Computed values

initially bare amorphous InGaZnO4, then modified (O replaced by 2 F: 3.4 per nm²), recoil ejection of GaF from the surface, kick along the outward normal to the group GaF as a whole with ligands that it shared with its neighbours, which has 2 Ga-O, 2 Ga-F and 1 F-Zn bonds to the surface and whose Ga lies 1.52 Å below the highest atom, 1.16 nm² cell at 0 K, one trajectory after a recoil of 14.89 eV, the departing fragment being the kicked atoms with any ligands that hung on them, less any that have broken away by r2SCAN molecular dynamics (remark: a learned potential made the glass) → normal kinetic energy of the departing fragment at 9.38 fs 12.78 eV, normal kinetic energy of the departing fragment at 20.16 fs 9.37 eV, normal kinetic energy of the departing fragment at 32.39 fs 7.09 eV, normal kinetic energy of the departing fragment at 45.83 fs 5.19 eV, normal kinetic energy of the departing fragment at 61.88 fs 3.19 eV, normal kinetic energy of the departing fragment at 83.93 fs 1.30 eV
solid C8H24B2N2 (SMILES CC(C)(C)[NH+]1[BH2-][NH+](C(C)(C)C)[BH2-]1), molecular crystal, space group Pbca, 4 formula units per primitive cell by rev-vdW-DF2 (remark: this method missed its lab check on differences between like compounds; this functional's sublimation energies depend on the pseudopotentials) → electronic sublimation energy (no vibrational corrections) 98.9 kJ mol⁻¹, heat of sublimation at 298 K 94.7 kJ mol⁻¹, ΔE (crystal → unrelaxed gas-phase molecules) 101.2 kJ mol⁻¹, molecular relaxation energy (gas-phase minimum minus isolated molecule at its crystal geometry) -2.2 kJ mol⁻¹
gaseous CH2tBu, name: neopentyl radical by G0W0@ωB97X-D3(BJ)//ωB97X-D3(BJ) (remark: not checked against measurements) → EB of occupied level 7 (numbered from the HOMO, degenerate levels grouped) 15.1 eV, EB of occupied level 8 (numbered from the HOMO, degenerate levels grouped) 15.6 eV, EB of occupied level 9 (numbered from the HOMO, degenerate levels grouped) 18.0 eV, EB of occupied level 10 (numbered from the HOMO, degenerate levels grouped) 21.2 eV, EB of occupied level 11 (numbered from the HOMO, degenerate levels grouped) 22.3 eV, EB of occupied level 12 (numbered from the HOMO, degenerate levels grouped) 25.9 eV
amorphous In-Ga-Zn oxide (In:Ga:Zn = 1:3:6), O atom (bonded to 1 Ga and 2 Zn; 3.31 Å from the defect) at interstitial H (charge -1; as a hydroxyl; nearest metals Zn at 2.4 Å, Ga at 2.4 Å, Zn at 2.5 Å, Zn at 2.6 Å and Ga at 2.6 Å) by r²SCAN (remark: not checked against measurements; a learned potential made the glass; metals trap two of the electrons, and in HSE06 such forms are almost never as stable as charge +1; includes a lasting rearrangement of the glass; without the cell's charged background, about 0.2 eV higher per unit of positive charge; with the core hole its sign may differ) → initial-state O 1s core-level shift (CLS) from the mean O binding energy in the defect-free film -0.02 eV, initial-state O 1s core-level shift (CLS) from the same atom's binding energy in the pristine structure 0.23 eV
α-cristobalite SiO2(101) with 4.9 single silanols per nm², band of the O-H stretch of OH bonded to Si (mixed with the O-H stretch of weakly hydrogen-bonded OH bonded to Si; one mode per cell) at the reacting site after the step O-SiMe3* + AlMe3 → O-AlMe2* + SiMe4 (earlier: SiMe3(NMe2) binds at O-H and loses NMe2 as HNMe2), 1.6 nm² cell by r2SCAN+rVV10 (remark: such values missed their lab check in r2SCAN+rVV10; the product may have lower forms; rough for a hydrogen-bonded group) → fundamental frequency in the Morse oscillator model 3588 cm⁻¹
α-Al2O3 [No. 167], Cr at the Al position, charge +1, spin 1, about C1 symmetry, nucleus: Al with 6 O at 1.83 to 2.02 Å, 2.83 Å from the atom with the most spin by PBEsol on HSE06 geometries (remark: the sign means little, as η is near 1) → e²qQ/h of ²⁷Al -2.20 MHz
SrF2(111) surface, reaction Sr(CF3COO)* + F* → Sr vacancy + SrF(CF3COO)(g) at a top Sr atom (originally bonded to 7 F), 1.29 nm² surface cell by RPBE//r2SCAN+rVV10 (remark: not checked against measurements) → E_des of the etch product 4.27 eV
a free-standing (100) film of 8 cation layers cut from rock salt (Fm-3m) GaN, 2×2 cell, with 2 H2O taken up on each face per 36 Å² cell by r2SCAN on r2SCAN+rVV10 geometries (remark: the same calculation in r2SCAN+rVV10 missed its lab check; it may have no barrier to the lower form; only metastable) → γ_surf (mean of both faces, relative to the crystal and free H2O at 0 K) -1.4 J m⁻², average adsorption energy E_ads per H2O molecule, referenced to the clean slab (negative if favourable) -2.796 eV
wurtzite AlN [P63mc], Ti on Al's site next to interstitial H, charge -1, spin 1/2, about Cs symmetry, nucleus: Al with 4 N at 1.83 to 1.91 Å, 3.17 Å from the atom with the most spin, mean of 2 alike by HSE06 → atomic spin population (Voronoi partitioning) 0.005 electrons, site-projected net spin of s character (PAW sphere) 0.003 electrons, p-orbital spin population in the atom's PAW sphere 0.003 electrons
TiH2F2 + SiH4 → TiH3F + SiH3F (gas-phase ligand exchange) by transition-state theory with Eckart tunneling on r2SCAN-D4//ωB97X-D3(BJ) (remark: not checked against measurements) → log₁₀ of the rate coefficient in cm³ molecule⁻¹ s⁻¹ at 100 °C in the high-pressure limit -25.9, log₁₀ of the rate coefficient in cm³ molecule⁻¹ s⁻¹ at 200 °C in the high-pressure limit -22.7, log₁₀ of the rate coefficient in cm³ molecule⁻¹ s⁻¹ at 300 °C in the high-pressure limit -20.8, log₁₀ of the rate coefficient in cm³ molecule⁻¹ s⁻¹ at 400 °C in the high-pressure limit -19.5
solid-phase Os(CO)4Cl2, molecular crystal, space group C2/c, Z = 2 in the primitive cell by rev-vdW-DF2 (remark: this method missed its lab check on differences between like compounds) → ΔZPE of sublimation -3.3 kJ mol⁻¹
amorphous-phase Ga2O3, O atom (bonded to 3 Ga; 3.93 Å from the defect) at an O vacancy (charge +2; the missing O was bonded to 3 Ga; nearest metals Ga at 2.2 Å, Ga at 2.5 Å, Ga at 2.5 Å, Ga at 3.0 Å and Ga at 3.6 Å) by r²SCAN (remark: such values missed their lab check; a learned potential made the glass) → ¹⁷O quadrupolar coupling constant C_Q 5.48 MHz, EFG asymmetry parameter η 0.68
first intermediate in the aqueous cleavage of the Hf-N bond of HfF3-NHHf(OH)3 (a cluster model of the oxidised surface of a nitride of Hf) by H2O2 (keeping its O-O bond), 3 further explicit waters, etchant at 1 mol/L, a path on which the metal first binds the new group; at this point: with the bond whole and a new group other than water on the metal by ωB97M-V/SMD//B3LYP-D4 → Hf-N Wiberg bond order (bond to the leaving group) 0.44, partial charge on the central Hf from IAO population analysis 1.84 e, net atomic charge of the leaving N from IAO population analysis -0.98 e
the reaction MoH2Cp2* → MoH2(Cp)* + (Cp)* on Mo(321) precovered with 1.8 (Cp) per nm², 1.67 nm² cell by harmonic transition-state theory on optB88-vdW//rev-vdW-DF2 (remark: the same calculation in rev-vdW-DF2 missed its lab check on clean surfaces' barriers; an adsorbate's ring lies on the surface, and has nearly left its metal; an adsorbed state may be short-lived; it may split as it lands; the barrier may be far too high, as the path may not begin at the reactant's lowest pose; may be too fast, as any rise to the separated fragments isn't counted) → log10(kf/s⁻¹) at 200 °C 7.1, log10(kf/s⁻¹) at 300 °C 8.0, log10(kf/s⁻¹) at 400 °C 8.7
excess Sn atom in non-crystalline Ta3N5, q = +4, average of the lowest-energy sites of the cells by r²SCAN (remark: this method missed its lab check; a learned potential made the glass) → distance between Sn and the closest atom 2.04 angstrom
gas-phase dissociative electron attachment e⁻ + NbF4(NEtMe) → NbF4 + NEtMe⁻ by r2SCAN-D4//ωB97X-D3(BJ) (remark: not checked against measurements) → minimum energy thermochemically required for the reaction at 0 K 2.57 eV
diamond-cubic Ge [No. 227], As–vacancy pair (E center) (As_Ge–V_Ge), lowest-energy configuration for each charge state by DD-r2SCAN (remark: the spin is unsure) → algebraically smallest eigenvalue of Pij, the elastic dipole tensor, in the -1 charge state with EF at the valence-band edge (positive if the crystal expands) -10.5 eV, middle of the three eigenvalues of the elastic dipole P, charge state q = -1, Fermi level pinned at the VBM, P > 0 for expansion -10.5 eV, maximum principal elastic dipole, charge -1, EF − E_VBM = 0 (positive for expansion) -0.9 eV
zinc blende GaAs, B-vacancy pair (B_Ga–V_Ga), charge -2, spin 1/2, about Cs symmetry, nucleus: Ga with 4 As at 2.45 to 2.49 Å, 5.76 Å from the atom with the most spin by PBEsol on HSE06 geometries (remark: the isotropic part lacks core polarization) → gallium-69 contact hyperfine constant 36.6 MHz, ⁶⁹Ga anisotropic hyperfine parameter b (A∥ = a + 2b) 4.55 MHz
gas-phase ion-pair formation e⁻ + NbCl5(SMe2) → NbCl4(SMe2)⁺ + Cl⁻ + e⁻ by r2SCAN-D4//ωB97X-D3(BJ) (remark: not checked against measurements) → minimum energy thermochemically required for the reaction at 0 K 6.54 eV
monoclinic As2 Se3 [No. 12], Te at the Se position, 4i site, CN = 3 (As), mean d = 2.62 Å by DD-RSH-CAM (remark: a lower state may be missing; this method missed its lab check) → stable dopant charge state q (the only one) 0.00 e
adsorbate-free W (110) facet, S atom (bonded to 4 W of the surface) of reacted SOCl2 (split into S (on W), O (on W) and 2 × Cl (on W)), surface concentration Γ = 0.88 nm⁻² by r2SCAN ΔSCF on r2SCAN+rVV10 geometries (remark: its lab check passed, but had no case like this; other products may be lower) → S 2p3/2 core-level binding energy relative to EF (calibrated against one experimental peak) 161.92 eV
V_O + F near the interface of a-HfO2 on a-Al2O3, 1.9 Å into the a-HfO2 from interface 1 by HSE06 (remark: one site in one model; a metastable level; this method missed its lab check) → thermodynamic charge-state transition energy (0/-1) measured from the valence band top of amorphous HfO2 4.43 eV
amorphous ternary oxide containing indium and zinc in a mole ratio of 2 to 1, Zn atom (bonded to 3 O; to 4 O without the defect; 2.74 Å from the defect) at interstitial H (charge -1; as a hydroxyl; nearest metals Zn at 2.4 Å, Zn at 2.7 Å, Zn at 2.7 Å, In at 2.8 Å and In at 2.9 Å) by r²SCAN (remark: not checked against measurements; a learned potential made the glass; it may ionize in a larger cell; metals trap two of the electrons, and in HSE06 such forms are almost never as stable as charge +1; includes a lasting rearrangement of the glass; without the cell's charged background, about 0.2 eV higher per unit of positive charge; with the core hole its sign may differ) → initial-state Zn 1s core-level shift (CLS) from the mean Zn binding energy in the defect-free film 0.99 eV, initial-state Zn 1s core-level shift (CLS) from the same atom's binding energy in the pristine structure 1.02 eV
vacancy on the Ga site near the interface of SiO2 on both polar surfaces of GaN, d = 5.9 Å from interface 1 into GaN, (0001) Ga-face of GaN abutting SiO2, NN: 4 N by HISS (remark: one site in one model; shallow levels aren't counted; the defect moves or rebonds away from this site; a broken-symmetry spin state) → equilibrium charge state with EF = E_VBM of GaN 4 e, stable charge state for the Fermi level at the GaN conduction band minimum -3 e
cleavage of the Si–O bond by aqueous F⁻ in the Si(OH)2F-OSi(OH)3 cluster model of SiO2, 1 further explicit water, etchant at 1 mol/L, associative path by ωB97M-V/C-PCM//B3LYP-D4 (remark: this method missed its lab check; the change with temperature is unreliable; with so few waters the barrier may be far off) → decadic logarithm of the Eyring–Polanyi rate per bond in s⁻¹ at 80 °C with etchant at 1 mol dm⁻³ 3.0
wurtzite Al0.67Sc0.33N(0001) film sandwiched between two Au(001) electrodes under short-circuit boundary conditions, single-domain ordered alloy film of 8 cation planes, less abundant cation in zigzag chains, atomically sharp contacts to fcc gold strained to the film, first plane at the interface P points away from by r2SCAN+rVV10 (remark: not checked against measurements) → polar cation–anion offset (out of plane, cation plane no. 1) 0.41 angstrom, polar cation–anion offset (out of plane, cation plane no. 2) 0.47 angstrom, polar cation–anion offset (out of plane, cation plane no. 3) 0.48 angstrom, polar cation–anion offset (out of plane, cation plane no. 4) 0.48 angstrom, polar cation–anion offset (out of plane, cation plane no. 5) 0.48 angstrom, polar cation–anion offset (out of plane, cation plane no. 6) 0.47 angstrom
*CH3CHCHC → *CH2CHCHC + *H over Rh(100) by optB88-vdW//rev-vdW-DF2 (remark: the same calculation in rev-vdW-DF2 missed its lab check) → Ea from the adsorbed reactant 0.67 eV
cubic Al3 Sc1 [No. 221], L1_2 structure, at 2 GPa hydrostatic tension, uniaxial tension along [111], other stresses relaxed, stress and strain measured from the hydrostatically stretched state by r²SCAN → effective elastic modulus of the slowest sound wave at tensile strain ε = 15% 10.9 GPa
InF3(01-12) surface, ligand transfer F* + SiCl3(CH3) → Cl* + SiFCl2(CH3), which hands Cl to a top In atom (originally bonded to 6 F), 1.17 nm² surface cell by r2SCAN+rVV10 (remark: not checked against measurements) → adsorption energy before reaction (negative if bound) -0.57 eV, reaction energy from the separated reactants to the separated products -0.84 eV, energy of the adsorbed products relative to the separated reactants, before desorption -1.16 eV, desorption energy (E_des) of the gas-phase product 0.33 eV
gaseous MoF5(SH), name: pentafluoro(sulfanyl)molybdenum by CCSD(T)//ωB97X-D3(BJ) (remark: not checked against measurements) → vertical ionization energy 11.21 eV, IP_ad (cation rearranges during geometry optimization) 10.13 eV, adiabatic electron affinity 4.13 eV
reaction Si2H6* → 2 SiH3* on Si-terminated IrSi(011) (axes b < a < c) precovered with 5.1 F per nm², surface cell area 1.57 nm² by harmonic transition-state theory on rev-vdW-DF2 (remark: this method missed its lab check on clean surfaces' barriers; any barrier to entering the layer is left out; only an estimate, as no saddle converged; further bonds break past the saddle) → base-10 logarithm of the reaction probability per incident gas molecule at 300 °C, if not blocked by the layer -2.7
Rh in place of one Ti atom 1.3 Å below the Al-terminated Al3Ti(110) surface by rev-vdW-DF2 (remark: this method missed its lab check on pure metals) → substitutional energy of Rh at the Ti site (μ_Rh and μ_Ti from the pure solids) -0.37 eV, segregation energy E_seg with respect to the same type of site at a depth of 4.0 Å (negative if this site is favoured) 0.10 eV